TASK predicts that S-decorated O vacancy near the interface of amorphous Al2O3 on amorphous InGaZnO4 (5.1 Å into the a-Al2O3 from interface 1) (remark: one site in one model; includes a wider rearrangement of the stack; the same calculation in HSE06 missed its lab check) has a trap energy ET − EV for the +4/+2 transition, with respect to the a-InGaZnO4 valence band of 0.46 eV.

HSE06 ΔSCF on r2SCAN+rVV10 geometries predicts that an F atom (in F3Si; bonded to Si; one of 3 alike) of reacted SiF4 (split into F3Si (on O) and F (on Si)) on dehydrated a-SiO2 (strained, exposed Si sites, 1.4 free OH nm⁻²) (coverage = 0.69/nm2) (remark: not checked against measurements; one small patch, and a learned potential made the glass; the surface is metastable, as it has a lower form; other products may be lower) has a F 1s core-level shift with respect to Si-bound F in gaseous SiF4 of -1.31 eV.

HSE06 (partly with r2SCAN force constants) + T-matrix and Boltzmann transport predicts that the point defect Mo_C in C (carbon) in Fd-3m, no. 227 (neutral defect with 2 unpaired electrons, concentration 1 × 10²⁰ cm⁻³) (remark: the same calculation in r2SCAN missed its lab check; leaves out scattering by the defect's spin or reorientation; from a small supercell, whose images affect the defect strongly) has a mean phonon-defect scattering rate at 4 THz (mass perturbation only) of 3.1 ns⁻¹, a mean phonon-defect scattering rate at 6 THz (mass perturbation only) of 35 ns⁻¹, a mean phonon-defect scattering rate at 8 THz (mass perturbation only) of 540 ns⁻¹, a mean phonon-defect scattering rate at 12 THz (mass perturbation only) of 150 ns⁻¹, a mean phonon-defect scattering rate at 16 THz (mass perturbation only) of 67 ns⁻¹ and a mean phonon-defect scattering rate at 24 THz (mass perturbation only) of 75 ns⁻¹.

DFT (r2SCAN) predicts that an O atom (bonded to 1 In, 1 Ga and 2 Zn; 3.26 Å from the defect) at an O vacancy holding one H (charge -1; as H on metal; the missing O was bonded to 2 Ga and 2 Zn; nearest metals Zn at 2.0 Å, Ga at 2.0 Å, Zn at 2.0 Å, Ga at 2.4 Å and Zn at 3.3 Å) in InGaZnO4 (amorphous) (remark: not checked against measurements; a learned potential made the glass; metals trap two of the electrons, and in HSE06 such forms are almost never as stable as charge +1; without the cell's charged background, about 0.2 eV higher per unit of positive charge; with the core hole its sign may differ) has an initial-state contribution to the O 1s binding energy shift from the average over O atoms in the defect-free film of 0.07 eV and an initial-state ΔBE(O 1s) vs. the same atom without the defect of -0.05 eV.

r2SCAN+rVV10 predicts that fluorinated β-Ga2O3(010) (rearranged, terminal + bridging F) with 1.5 HF/nm² adsorbed (1.37 nm² slab cell) (remark: a rebuilt layer, which a real surface needn't reach; from a provisional projection) has an initial average ICOHP of the back bonds to fluorine and oxygen left intact by the modification, for surface gallium that binds 1 of the introduced fluorine atoms of -4.77 eV and a bond-averaged ICOHP after surface treatment for the surviving backbonds to F and O of a surface Ga atom with 1 newly attached F of -3.85 eV.

r2SCAN+rVV10 gives the reaction OH* + BuSH → SBu* + H2O (BuSH = butanethiol) on hydroxylated m-ZrO2(-111) slab carrying 4.5 bridging OH per nm² (in-plane cell area 1.33 nm²) (remark: not checked against measurements) an energy of the adsorbed products relative to the separated reactants of -1.27 eV, a reaction energy from the separated reactants to the separated products of -0.15 eV and a byproduct desorption energy, E_des of 1.13 eV.

rev-vdW-DF2//r2SCAN+rVV10 predicts that the reaction HfCl4 → HfCl3* + Cl* at a full inhibitor layer of pyrrole (bound by pyrrole → C4H4N* + ½ H2; 4.7 per nm²) on clean W(110) (in-plane cell area 1.48 nm²) (remark: not checked against measurements) has a transition-state energy referenced to the reactants at infinite separation of 0.82 eV, an Ea from the adsorbed state of 1.37 eV, a change in transition-state energy due to the inhibitor (inhibited − uninhibited, most favorable site on each) of 3.44 eV and an energy of the adsorbed products relative to the separated reactants of 0.46 eV.

DFT-PBEsol predicts that pseudomorphic Pt on single-layer MoS2 (remark: the same calculation in r2SCAN+rVV10 missed its lab check on wetting; the program warned about an electronic state) has an adsorption energy per atom of the first monolayer, free-atom reference (positive = exothermic) of 4.50 eV.

scalar-relativistic Hartree-Fock gives a neutral Rb atom interacting with a neutral Pb atom in vacuum (vs. Ecm, classical scattering on the repulsive part of V(r), lowest state found) (remark: not checked against measurements) a momentum transfer cross-section σmt at a collision energy of 100 eV of 5.86 Å², a momentum transfer cross-section σmt at a collision energy of 300 eV of 3.61 Å², a momentum transfer cross-section σmt at a collision energy of 1000 eV of 2.03 Å² and a momentum transfer cross-section σmt at a collision energy of 3000 eV of 1.10 Å².

HSE06-D3(BJ)//r2SCAN+rVV10 gives the etch step (*N)2SiF2 + HCOOH(g) → (*N)SiF2(OCHO) + *NH (HCOOH breaking the Si-N back bond; once the site has reacted with 1 HF; the site also has a dative bond to *NH2) on (0001) surface of β-Si3N4 terminated by NH2 (6.0 nm⁻²) and NH (6.0 nm⁻²) (A_cell = 1.50 nm²) (remark: r2SCAN+rVV10 missed its lab check on barriers; other bonds change too) a reverse activation energy of 3.16 eV.

rev-vdW-DF2 gives outward migration of atomic oxygen at the silicon-terminated (011) surface of IrSi (axes b < a < c, 1.3 O atoms/nm², from its most stable site 2.15 to 4.3 Å deep to that up to 2.15 Å deep) (remark: not checked against measurements; a whole plane shifted sideways, so it may depend on the slab's size) an overall activation barrier Ea (not ZPE-corrected) of 0.50 eV, a zero-point energy correction to the barrier of -0.01 eV and a pre-exp. factor (300 °C) of 4.7e+12 s⁻¹.

r2SCAN+rVV10 gives perovskite (BaTiO3)_8 containing 3 substitutional Ca at Ba positions (single quasirandom supercell optimized at zero stress, Pmm2, pseudocubic axes ordered a ≤ b ≤ c) (remark: this method missed its lab check; the perovskite cell's tilts and polarity may come from its cation order; the cell is polar, so this may be a frozen ferroelectric's response) an a-axis soft-mode frequency of 99 cm⁻¹, a soft-mode frequency along the b axis of 94 cm⁻¹, an ω_soft (E ∥ c) of 172 cm⁻¹, a soft-mode share of the a-axis lattice permittivity of 0.19, a soft-mode fraction of the ionic dielectric tensor component ε_ion,bb of 0.55 and a ratio of the soft-mode dielectric strength to the ionic permittivity along c of 0.40.

LAK on r2SCAN geometries predicts that an O atom (bonded to 2 In and 2 Ga; 3.17 Å from the defect) at an O vacancy holding two H (charge +2; as one H on metal and a hydroxyl; the missing O was bonded to 4 In; nearest metals In at 2.1 Å, In at 2.2 Å, In at 2.3 Å, In at 2.6 Å and In at 3.6 Å) in amorphous In-Ga oxide (In:Ga = 2:1) (remark: such values missed their lab check; a learned potential made the glass) has a ¹⁷O C_Q of -1.91 MHz.

HSE06 on r2SCAN geometries predicts that a Zn atom (bonded to 4 O; 3.87 Å from the defect) at an O vacancy holding two H (charge +2; as one H on metal and a hydroxyl; the missing O was bonded to 3 In and 1 Zn; nearest metals Zn at 2.1 Å, In at 2.1 Å, In at 2.2 Å, In at 2.7 Å and Zn at 2.8 Å) in amorphous In-Zn mixed oxide with a molar In-to-Zn ratio of 1:3 (remark: such values missed their lab check; a learned potential made the glass) has a ⁶⁷Zn quadrupole coupling constant (C_Q) of -18.9 MHz.

ωB97M-V//ωB97X-D3(BJ) gives gaseous ZnMeBr (name: bromo(methyl)zinc) an energy of the optimised cation relative to the vertically ionised molecule of -0.28 eV.

a collision-limit estimate on CCSD(T)//PBE0-D3(BJ) predicts that the gas-phase reaction RhCp(CO)(thf) → RhCp(thf) + CO (thf: tetrahydrofuran) (remark: not checked against measurements) has a maximum possible log10 k∞ at 200 °C, k∞ in s⁻¹ of -4.9, a maximum possible log10 k∞ at 300 °C, k∞ in s⁻¹ of -0.8 and a maximum possible log10 k∞ at 400 °C, k∞ in s⁻¹ of 2.1.

ωB97X-D3(BJ) predicts that gaseous Ir(NH3) (name: ammineiridium) has an E_ZPE of 1.055 eV, a minimum harmonic frequency ω_min of 532 cm⁻¹ and a maximum harmonic vibrational wavenumber of 3552 cm⁻¹.

scalar-relativistic r2SCAN predicts that a neutral Cl atom interacting with a neutral Te atom in vacuum (lowest electronic state found, unrestricted calculation) has an excess of α over β electrons at an interatomic distance of 2 Å of 1 and an excess of α over β electrons at an interatomic distance of 2.2 Å of 1.

r2SCAN+rVV10 predicts that atomic F adsorbed on GaAs(100)-(2×2), ending in As dimers with one H each (coverage 0.78 per nm²) (remark: a self-trapped state could be lower; the gap nearly closes, so it's sensitive to the cell and method) has a shortest F(adsorbate)-Ga(surface) bond length of 1.85 Å.

LC-ωPBE-D3(BJ)/SMD//B3LYP-D4 gives H3PO4-facilitated water attack on cluster-modeled SiGe (SiH2(GeH3)-GeH3) with Si-Ge bond rupture in an aqueous medium (3 extra explicit H2O, [etchant] = 1 M, direct, adduct-free alternative to the lowest pathway found) (remark: this method missed its lab check; ωB97M-V's barriers for Ge and SiGe are far above those from measured etch rates) a ΔG‡ at 25 °C (maximum rise in G from the reactants or any prior minimum) of 149.9 kJ mol⁻¹.

hybrid DFT (HSE06) gives o-ScRuSi (remark: not checked against measurements) a resistivity–mean free path product for transport along a, constant-λ approximation of 25.5 ×10⁻¹⁶ Ω m², a b-axis ρ₀λ figure of merit in the constant-mean-free-path approximation of 10.1 ×10⁻¹⁶ Ω m², a ρλ along the c axis at constant λ of 13.1 ×10⁻¹⁶ Ω m² and a (ρ₀λ)_avg, average over transport directions, constant mean free path of 14.0 ×10⁻¹⁶ Ω m².

HISS gives a regular Al-O bond near the interface of amorphous Al2O3 on amorphous InGaZn4O7 (0.9 Å into the amorphous Al2O3 from interface 1, total charge 0, reaction: Al-O + H2 → Al-H + H-O) (remark: one path at one site in one model; not checked against measurements) a reverse activation energy of 0.48 eV.

r2SCAN+rVV10 predicts that the reaction Hf* + 4 F* + 2 Hhfac(g) → Hf vacancy + HfF2(hfac)2(g) + 2 HF(g) at a top Hf atom (originally bonded to 5 F and 1 O) on amorphous HfO2 with 6.7 F per nm² (1.19 nm² cell) (remark: this method missed its lab check on which materials etch; one patch of a glass that a learned potential made; the surface is metastable, as it has a lower form) has an overall reaction energy per removed atom of 3.79 eV.

optB88-vdW//rev-vdW-DF2 predicts that BN* + * → B* + N* on Co/Si-terminated CoSi(100), with * a surface site (remark: not checked against measurements) has a reaction energy E_rxn, non-interacting separate adsorbates of 1.34 eV.